HSE06@PBE run on Mg2CdZnO4 (space group #6), biaxially strained by +1.6% in the (001) plane, cell otherwise fixed finished: calculated minimum vertical band gap = 2.615 eV
PBE0@PBE run on InGaPAs (space group #160) finished: calculated minimum vertical band gap = 1.357 eV
DFT (r2SCAN) run on Cs2FCl (space group #166), +2.4% biaxial strain parallel to (0001) finished: calculated minimum vertical band gap = 5.660 eV
rSCAN run on Na2TaNbO6 (space group #123), at 12 gigapascals finished: calculated minimum vertical band gap = 2.533 eV